When NaO<sub>6</sub>U<sub>2</sub> (R3) is calculated with r2SCAN+U, the volume is 15.6 Å³/atom.
We ran DFT (PBE) on Cs<sub>4</sub>S<sub>4</sub>Ti (P-43m) and found that its volume is 38.9 Å³/atom.
When Cl<sub>6</sub>FeLiMn (Pnn2) is calculated with r2SCAN+U, the volume is 21.2 Å³/atom.
We ran DFT (PBE) on MnVO3 (R-3) and found that its volume is 10.3 Å³/atom.
When AlNaO<sub>4</sub>V (Cmc2<sub>1</sub>) is calculated with r2SCAN meta-GGA, the volume is 9.4 Å³/atom.
We ran r2SCAN meta-GGA on FeGaMn<sub>3</sub>Pt<sub>5</sub> (P4/nmm) and found that its volume is 14.5 Å³/atom.
When BaPdTe (F-43m) is calculated with DFT (PBE), the volume is 30.7 Å³/atom.
When Ir<sub>3</sub>Sn (Pm-3m) is calculated with DFT (PBE), the volume is 15.8 Å³/atom.